rutile RuO₂, neutral N at an interstitial site, simulation box of 24 atoms by PBE => electronic density of states near the Fermi level (within about 0.4 eV) 0.539 states/eV per atom
Cu3Se2 [Cm], Te substituting for Se, 1 in 12 by WC (remark: doubtful) => electronic density of states near the Fermi level (within about 0.4 eV) 0.567 states/eV per atom
alpha-SnO [P4/nmm, no. 129], P-for-O substitution, 1 of 16 replaced by r2SCAN+D3(BJ) => electronic density of states near the Fermi level (within about 0.4 eV) 0.097 states/eV per atom
Cu₃Ni [Pm3̄m, no. 221], Mn-for-Cu substitution, 16.7% Mn substitution by WC => electronic density of states near the Fermi level (within about 0.4 eV) 0.384 states/eV per atom, spin polarization around the Fermi energy -4.40 %, net spin magnetic moment per cell 4.517 μB, highest spin moment of any atom 3.482 μB
Ti₆SeS₅ [P6̄m2, no. 187], neutral N at an interstitial site, simulation box of 36 atoms by PBEsol => electronic density of states near the Fermi level (within about 0.4 eV) 0.585 states/eV per atom
W2MoPtTe8 [Pm] by r2SCAN => electronic density of states near the Fermi level (within about 0.4 eV) 0.435 states/eV per atom
Nb₄Zn₂AgAl₆Si₃ [Pmm2, no. 25] by PW91 => electronic density of states near the Fermi level (within about 0.4 eV) 0.356 states/eV per atom
TiMoN₂ [P6̄, no. 174], Bi-for-Mo substitution (site 1 of 3), 1 of 9 replaced by PBE => electronic density of states near the Fermi level (within about 0.4 eV) 0.218 states/eV per atom
NbSi₃C₄ [P3m1, no. 156], neutral Si monovacancy (site 1 of 3), simulation box of 32 atoms by AM05 => electronic density of states near the Fermi level (within about 0.4 eV) 0.301 states/eV per atom
Nb2WMo [Pmm2] by SCAN => electronic density of states near the Fermi level (within about 0.4 eV) 0.647 states/eV per atom
Re₂C [P6₃/mmc, no. 194], neutral interstitial C, simulation box of 24 atoms by r2SCAN => electronic density of states near the Fermi level (within about 0.4 eV) 0.296 states/eV per atom
SrCaNbTiO₆ [Pmmm, no. 47] by LDA => electronic density of states near the Fermi level (within about 0.4 eV) 0.201 states/eV per atom
Ni2AgSn [Fm-3m], Li substituting for Ni, 1 in 16 by LDA => electronic density of states near the Fermi level (within about 0.4 eV) 0.565 states/eV per atom
CoNi4Si10 [Immm], Zn substituting for Ni (site 2 of 2), 1 in 8 by r2SCAN => electronic density of states near the Fermi level (within about 0.4 eV) 0.251 states/eV per atom
AuAg [R3̄m, no. 166], Cd-for-Au substitution, 25% Cd substitution by rSCAN => electronic density of states near the Fermi level (within about 0.4 eV) 0.282 states/eV per atom
B11 TiAg by r2SCAN => electronic density of states near the Fermi level (within about 0.4 eV) 0.502 states/eV per atom
ScTi₃N₄ [R3̄m, no. 166], Nb-for-Ti substitution (site 1 of 2), 16.7% Nb substitution by AM05 => electronic density of states near the Fermi level (within about 0.4 eV) 0.344 states/eV per atom
LuYB₈ [Pmc2₁, no. 26] by PBE => electronic density of states near the Fermi level (within about 0.4 eV) 0.107 states/eV per atom
NbSnSe4 [P-3m1], neutral Sn vacancy, 24-atom cell by PBE+D3(BJ) => electronic density of states near the Fermi level (within about 0.4 eV) 0.666 states/eV per atom
PdCuP [P6̄2m, no. 189], S-for-P substitution (9-fold site), 16.7% S substitution by PBEsol => electronic density of states near the Fermi level (within about 0.4 eV) 0.412 states/eV per atom
WC-type MoP, Sb-for-P substitution, (0001)-oriented, in-plane biaxial strain of +2%, 1 of 18 sites doped by PBE => electronic density of states near the Fermi level (within about 0.4 eV) 0.447 states/eV per atom
V₂H [I4₁/amd, no. 141], neutral vanadium monovacancy, simulation box of 24 atoms by PBEsol => electronic density of states near the Fermi level (within about 0.4 eV) 0.766 states/eV per atom
Fe₄Co₃Pd [Im3̄m, no. 229] by LDA (remark: doubtful) => electronic density of states near the Fermi level (within about 0.4 eV) 1.015 states/eV per atom, spin polarization around the Fermi energy -67.76 %
cubic perovskite BaRuO₃ by PBEsol => electronic density of states near the Fermi level (within about 0.4 eV) 0.644 states/eV per atom, spin polarization around the Fermi energy 0.31 %, highest spin moment of any atom 0.995 μB